Simulation summary

## Si out-diffusion at the Al-terminated (110) face of γ-TiAl, indices of the four-atom cell, 1.5 Si atoms/nm², from its most stable site up to 2.15 Å deep to that on the surface
r2SCAN+rVV10 on rescaled rev-vdW-DF2 geometries results
remark: not checked against measurements; the slab may have a lower magnetic state; a whole plane shifted sideways, so it may depend on the slab's size; metastable, as a structure with a displaced host atom lies over 1 eV lower; a lower route may have been missed; the saddle leads to a state with a displaced host atom; not the effective barrier, as the route passes a lower minimum that would trap the atom
ETS − EIS without zero-point energy: 0.01 eV

## PdSi (Pnma), unsupported (001) film with a thickness of 0.61 nm, made, 8-atomic-layer slab, both surfaces Si-terminated, unrelaxed spacing of 0.73 Å to the subsurface Pd layer, T = 300 K, transport along [010]
r²SCAN results
remark: not checked against measurements
width-normalised Sharvin conductance GSh/W: 5.66 G₀/nm
ballistic conductance per unit area: 0.715 ×10¹⁵ S/m²
ballistic conductance per unit area relative to bulk: 1.46
ratio of electrical conductivity to that of the bulk for a common constant relaxation time: 1.28

## amorphous In-Zn oxide (In:Zn = 2:1), O atom (neighbours Zn at 2.04 Å (which has 5 O), In at 2.08 Å (5 O), In at 2.14 Å (6 O), Zn at 2.22 Å (5 O)), defect-free, quenched sample 1, 1 eV broadening, energy scale calibrated to ZnO's measured peak
r2SCAN with half a core hole results
remark: such values missed their lab check; a learned potential made the glass
O K-edge absorption onset at a cross section of 0.25 Mb: 531.07 eV
O K-edge XAS centroid (528–548 eV): 538.57 eV
E_peak (O K-edge XAS, peak 1 of 5): 532.7 eV
photon energy of O K-edge absorption peak 2 of 5: 534.5 eV
photon energy at the 3rd of 5 O K-edge absorption maxima: 539.6 eV
photon energy of the 4th of 5 absorption maxima at the oxygen K edge: 541.4 eV

## near-interfacial V_Ge center in a GeO2-on-Ge(001) stack, 0.9 Å into the Ge from interface 1, at a site bonded to 2 Ge + 2 O
HSE06 results
remark: one site in one model; the defect moves or rebonds away from this site; includes a wider rearrangement of the stack; the carrier is trapped on other atoms nearby; not converged with the cell's size; this method missed its lab check
effective U for charge state -1: -0.71 eV

## monoclinic HfO2 (P21/c), pair made of Si substituting for Hf and C substituting for O, O site, CN = 4 (Hf), d_avg = 2.20 Å, M = 1 μB (q = +1), 0 μB (q = 0)
HISS results
remark: it has rearranged away from the named sites; one charge is never the lowest (negative U); such values missed their lab check
vertical photoluminescence energy for electron capture at charge +1: 1.07 eV
vertical photoionization energy for electron emission from charge state 0: 3.60 eV

## cation-codoped polar orthorhombic ZrO2 containing Sr (6.25% of cation sites) and Nb (12.5% of cation sites), fully relaxed, one Zr26Nb4Sr2O64 SQS, lowest unconstrained polarization switching pathway found for 32 f.u.
r2SCAN+rVV10 results
remark: not checked against measurements
polarization switching barrier: 12.2 meV per formula unit

## gas-phase ligand exchange NbH3Cp2 + Zn(C2H5)2 → NbH2(C2H5)Cp2 + ZnH(C2H5)
r2SCAN-D4//ωB97X-D3(BJ) results
remark: not checked against measurements
singlet TS enthalpy relative to isolated reactants (T = 298 K): 114.8 kJ mol⁻¹

## clean TiC(100) surface with an adsorbed Sb_4 cluster, without surface reaction
r2SCAN+rVV10 results
remark: this method missed its lab check
relative energy of the upright or heaped isomer with respect to the flat-lying isomer: 1.38 eV

## reaction Cu(hfac)(vtms)* → Cu(hfac)* + vtms* on Al/Cu-terminated η2-CuAl(001) (axes b < c < a), hfac: hexafluoroacetylacetonate, vtms: vinyltrimethylsilane, SiC5H12
RPBE//rev-vdW-DF2 results
remark: this method puts whole depositions too far uphill
energy of reaction with all species adsorbed separately: -0.73 eV

## hexagonal La2O3 (P-3m1), pair made of H at an interstitial site and Hf substituting for La, charge +2, C1 symmetry, local vibrational mode: the 3rd highest of 3 found about its light atoms, a bend or wag of H across its bond to O
PBEsol at r2SCAN's lattice results
harmonic frequency: 951 cm-1

## ZrHfO4 (Pc), pair made of Y substituting for Zr and N substituting for O, spin-1/2 center of approximate C1 symmetry in the +1 charge state, on the O site bonded to 2 Hf and 1 Zr (mean bond length 2.11 Å), polar o-phase, Hf and Zr ordered on alternate (001) planes
HSE06 results
total spin population on the Hf atoms: 0.00 electrons
total spin population on the N atoms: 0.67 electrons
total spin population on the O atoms: 0.30 electrons
total spin population on the Y atoms: 0.02 electrons
total spin population on the Zr atoms: 0.01 electrons

## elementary step cyclo[C(CH2)CCCHCH]* → cyclo[C(CH)CCCHCH]* + H* on D0₂₃-type ZrAl3(110) with Al termination
r2SCAN+rVV10//rev-vdW-DF2 results
remark: not checked against measurements
energy of reaction with all species adsorbed separately: 0.19 eV